Simulation summary

Compound; Space group; Theory; Re εr at 633 nm wavelength; Absorptive part ε2 of the complex permittivity for 633 nm light
PtRhTe2; R3m; r2SCAN+rVV10; -5.5; 18
Ta2Ru3Ga; Cmmm; DFT-r2SCAN; 19; 21
TaVW4; P4/mmm; DFT-r2SCAN; -0.97; 22
Hf4ZnN2; Cmcm; DFT-r2SCAN; 2.6; 16
FeRuRhGa; F-43m; DFT-r2SCAN; 10; 33
CaPd4; I4/m; DFT-r2SCAN; -2.1; 19
Ca2Pd6P; C2/m; DFT-r2SCAN; -2.1; 16
Zr5Si3B; P6_3/mcm; DFT-r2SCAN; 11; 19
La3TeS2; P-3m1; r2SCAN+rVV10; -1.9; 2.5
La2YScS4; P2/m; DFT-r2SCAN; -4.1; 2.2
Sc2Zn4Al3; Cmce; DFT-r2SCAN; -4.6; 24
Nb2MnRh3; Cmmm; DFT-r2SCAN; 7.0; 36